| compound | space group | system | method | remark | result |
|---|---|---|---|---|---|
| oxygen vacancy (V_O) close to the interface between amorphous Al2O3 and amorphous InGa3Zn2O8 | - | 0.8 Å into the amorphous InGa3Zn2O8 from interface 2, total charge 0, reaction: the O vacancy + H2 → 2 H on its cations | HSE06 hybrid DFT | one path at one site in one model; not checked against measurements | reverse barrier 1.45 eV |
| bare W(110) | - | Si atom (in Cl2Si; bonded to 2 Cl, and to 4 W of the surface) of reacted Si2Cl6 (split into ClSi (on W), Cl2Si (on W) and 3 × Cl (on W)), coverage 0.88 per nm² | r2SCAN+rVV10 | other products may be lower | shortest bond length Si-Cl 2.07 Å; longest bond length Si-Cl 2.30 Å; shortest bond length Si-W (to the surface) 2.44 Å; longest bond length Si-W (to the surface) 2.98 Å; height above the adsorbate-free surface's top heavy atom 1.9 Å |
| Σ5 (210)[001] symmetrical tilt grain boundary of CsCl-type RuAl with interstitial oxygen | - | 0.84 solutes per nm² of boundary | r2SCAN meta-GGA | not checked against measurements | segregation energy from the same sort of site in bulk RuAl (negative if bound) (most stable site) -0.73 eV |
| Zn and V co-doped wurtzite AlN (8.33% and 4.17% of cation sites, respectively) | - | zero stress, single Al42Zn4V2N48 SQS, homogeneous polarization switching via the nonpolar h-BN-like phase | r2SCAN meta-GGA | not checked against measurements | switching barrier 224.9 meV per formula unit; energy of the reversed state relative to the start, with the dopants left in place 4.1 meV per formula unit; spontaneous polarization (half the charge switched along c) 133.5 μC/cm² |
| gas-phase reaction [Sc(nPr)3]2 → 2 Sc(nPr)3 | - | - | ωB97M(2)//PBE0-D3(BJ) | not checked against measurements | dissociation enthalpy at 298 K 195.1 kJ/mol |
| amorphous Si3N4 with 4.3×10¹⁴ cm⁻² NH2 and 4.3×10¹⁴ cm⁻² NH | - | reaction N-[C4H8O]* + HfI4 → N-HfI3* + [C4H8O]I* at a full inhibitor layer of butanal (bound by butanal → C4H8O*; 0.9 per nm²), 1.16 nm² periodic slab model | rev-vdW-DF2//r2SCAN+rVV10 | not checked against measurements; its edge-sharing tetrahedra may be unusually reactive; one patch of a glass that a learned potential made; the slab has a lower form | reaction energy (from the separated reactants to the adsorbed products) -1.40 eV |
| reaction 3 Rh(acac)(CO)2(g) + 4 SiH3CH3(g) → Rh3Si4(s) + 3 CH3CCH(g) + 3 CH2CO(g) + 9 CO(g) + 12 H2(g) + CH3(g) | - | acac: acetylacetonate | CCSD(T) with measured sublimation enthalpies and rev-vdW-DF2's formation energy of the solid | - | reaction enthalpy at 298 K 11.78 eV |
| rutile TiO2 with 1 Al for Ti and 1 F for O in 8 formula units | - | lowest arrangement found, (110) film at -2% biaxial strain, space group Cm, the ideal rutile cell's axes a ≤ b, single domain at 0 K and fixed strain | DFT (PBEsol) | the same calculation in r2SCAN+rVV10 missed its lab check; the field probably drives it into or near another form; the cell is polar, so this may be a frozen ferroelectric's response; undoped rutile TiO2 comes out much too soft | permittivity between fields of ±1 MV/cm (normal to the film) 93.9; polarization induced by 1 MV/cm (normal to the film, in the stiffer sense) 5.42 μC/cm²; energy density stored at 1 MV/cm (normal to the film, in the stiffer sense) 2.51 J/cm³ |
| amorphous indium zinc oxide with an atomic In:Zn ratio of 1:1 | - | Zn atom (with a share of the trapped electrons; neighbours O at 2.01, 2.03 and 2.04 Å; nearest metal Zn at 2.71 Å; 4.76 Å from the defect) at interstitial H (charge -1; as a hydroxyl; nearest metals In at 2.6 Å, In at 2.7 Å, In at 2.7 Å, Zn at 2.9 Å and Zn at 3.1 Å) | r2SCAN meta-GGA | not checked against measurements; a learned potential made the glass; metals trap two of the electrons, and in HSE06 such forms are almost never as stable as charge +1; includes a lasting rearrangement of the glass; without the cell's charged background, about 0.2 eV higher per unit of positive charge; with the core hole its sign may differ | initial-state Zn 1s binding-energy shift (relative to its element's mean in the defect-free film) 1.05 eV; initial-state Zn 1s binding-energy shift (relative to the same atom without the defect) 1.21 eV |
| the reaction RhO(Cp)* → RhO* + (Cp)* on Rh(211) | - | - | RPBE//rev-vdW-DF2 | a bond is so stretched that an adsorbate may be little more than its pieces; the saddle has no imaginary mode on a rigid slab | activation barrier from the adsorbed reactant 0.16 eV |
| amorphous InGaZnO4 with 6.9 OH per nm² | - | C atom (in CH3; bonded to 3 H, and to Ga of the surface) of reacted GaMe3 (split into C2H6Ga (on O) and CH3 (on Ga)), coverage 0.86 per nm² | PBEsol ΔSCF on r2SCAN+rVV10 geometries | not checked against measurements; one small patch, and a learned potential made the glass; the surface is metastable, as it has a lower form; other products may be lower | core-level C 1s binding-energy shift (relative to C bonded to 3 H and Ga in gaseous GaMe3) -1.26 eV |
| the gas-phase reaction SiH2I2 → SiH2I + I | - | - | ωB97M(2)//PBE0-D3(BJ) | not checked against measurements | reaction enthalpy at 298 K 302.0 kJ/mol |
| amorphous HfO2 with 6.7 OH per nm² | - | (cyclopentadienyl)tris(dimethylamido)hafnium adsorbed on a full inhibitor layer of 3-hexyne (bound by hexyne + H* → C6H11*; 2.5 per nm²), less one molecule per cell,, 1.19 nm² cell, gas at 10 Pa | transition-state theory on r2SCAN+rVV10 | not checked against measurements; one patch of a glass that a learned potential made; with estimated vibrations | log10 of the equilibrium fractional coverage by the intact molecule, ignoring reactions (250 °C) -5.7 |
| hcp Ru(0001) / 7.2 O atoms per nm² / CsCl-type RuAl(110) junction | - | bottom layer first, 15 lower to 8 upper surface cells, strain at most 2%, close-packed rows parallel | LDA + Landauer transport | the same calculation in r2SCAN missed its lab check on sharp joins of pure metals; an idealized interface; its magnetic state is unsure; a lower structure may exist | specific resistance of one spin channel alone (spin up) 3.19 fΩ m²; specific resistance of one spin channel alone (spin down) 3.19 fΩ m² |
| OH-terminated amorphous SiO2 (4.1 OH nm⁻²) | - | tricarbonyl(cycloheptatriene)molybdenum adsorbed on a full inhibitor layer of acetic acid (bound by AcOH + OH* → C2H3O2* + H2O; 3.4 per nm²), less one molecule per cell,, 1.45 nm² periodic slab model | r2SCAN+rVV10 | not checked against measurements; one patch of a glass that a learned potential made; the slab has a lower form | molecular adsorption energy (negative if bound) -0.78 eV |
| amorphous In-Ga-Zn oxide (In:Ga:Zn = 4:2:3) | - | Zn atom (bonded to 4 O and 1 H; to 4 O without the defect; 1.96 Å from the defect) at interstitial H (charge -1; as H on metal; nearest metals Ga at 1.6 Å, Zn at 2.0 Å, In at 2.7 Å, Zn at 3.0 Å and Zn at 3.3 Å) | HSE06 on r2SCAN geometries | such values missed their lab check; a learned potential made the glass; usually not the lowest form at this charge | quadrupole coupling C_Q of ⁶⁷Zn -21.2 MHz |
| a-InGaZnO (In:Ga:Zn = 10:1:1) with one O atom replaced by Cl | - | at an O site originally bonded to In at 2.08 Å, Zn at 2.09 Å, In at 2.11 Å, In at 2.52 Å, Fermi level at the conduction band minimum, against ½Cl2 and ½O2 | HSE06 hybrid DFT | a learned potential made the glass; not checked against measurements; one site in one model; may include the glass's own relaxation; includes a lasting rearrangement of the glass | formation energy (charge -1) 3.84 eV |
| Ti(cyclo[CCHCHCHCH])(CH3)2Cp adsorbed on Si-terminated C54-TiSi2(111) | - | - | rev-vdW-DF2 | - | shortest bond from adsorbate C to surface Si 1.89 Å; shortest bond from adsorbate C to surface Ti 2.56 Å; longest Ti-C bond length within the adsorbate 2.46 Å; longest C-C bond length within the adsorbate 1.45 Å |
| 4H-SiC | P6_3mc, no. 186 | vacancy–vacancy defect pair (V(Si)–V(C)), 4H polytype, charge +1, spin 3/2, on the hexagonal site of C and the hexagonal site of Si, about C3v symmetry, nucleus: Si with 4 C at 1.85 to 1.89 Å, 1.85 Å from the atom with the most spin, mean of 3 alike | HSE06 hybrid DFT | a state with opposed spins is lower; not HSE06's ground state; the isotropic part lacks core polarization | principal ²⁹Si hyperfine value (smallest in size) 10.4 MHz; principal ²⁹Si hyperfine value (middle in size) 10.4 MHz; principal ²⁹Si hyperfine value (largest in size) 10.7 MHz |
| osmium silicide OsSi | Pm-3m, no. 221 | Os self-interstitial (Os(i)) | RPBE + dilute-defect thermodynamics | not checked against measurements; a host atom left its site as it relaxed; may not be converged with the cell's size | effective formation energy at low temperature (stoichiometric crystal) 8.45 eV |
| barium iridium germanide BaIrGe3 | I4mm, no. 107 | after r2SCAN structural relaxation | r2SCAN + Boltzmann transport with a constant relaxation time | this method missed its lab check on Hall coefficients for a constant mean free path; the mean Hall coefficient's sign depends on the scattering that is assumed | ordinary weak-field Hall coefficient at 295 K (negative if electron-like) (field along a) 2.19 ×10⁻¹⁰ m³/C; ordinary weak-field Hall coefficient at 295 K (negative if electron-like) (field along c) 6.08 ×10⁻¹⁰ m³/C; ordinary weak-field Hall coefficient at 295 K (negative if electron-like) (averaged over directions) 3.49 ×10⁻¹⁰ m³/C |
| O vacancy near the interface of amorphous Al2O3 on cubic bixbyite In2O3(001) | - | 0.0 Å into the bixbyite In2O3 from interface 1, at a site bonded to 1 Al + 2 In | HSE06 hybrid DFT | one site in one model | net spin moment (charge state +2) 0.00 μB; shortest distance across the vacancy, Al-In (charge state +2) 3.31 Å |
| rutile GeO2 | P4_2/mnm, no. 136 | interstitial H atom (H(i)), q = +1 | r2SCAN meta-GGA | - | Bader charge of Ge (one atom 2.5 Å from the defect's centre) 2.58 e; Bader charge of O (one atom 2.8 Å from the defect's centre) -1.28 e; Bader charge of Ge (mean over 2 atoms 3.0 Å from the defect's centre) 2.58 e; Bader charge of O (mean over 2 atoms 3.1 Å from the defect's centre) -1.29 e; Bader charge of O (one atom 3.6 Å from the defect's centre) -1.29 e; Bader charge of O (one atom 3.9 Å from the defect's centre) -1.30 e |
| aqueous cleavage of the Si-Si bond of Si(SiH3)(CH3)(OH)-SiH3 (a cluster model of silicon with carbon) by HF | - | 3 additional explicit H₂O, etchant at 1 mol L⁻¹, associative reaction path | ωB97M-V/SMD//B3LYP-D4 | this method missed its lab check; the change with temperature is unreliable | Gibbs energy barrier at 80 °C (largest rise from the reactants or any minimum reached first) 93.0 kJ/mol; log10 of the Eyring rate per bond in s⁻¹ (80 °C, 1 mol/L of etchant) -0.9 |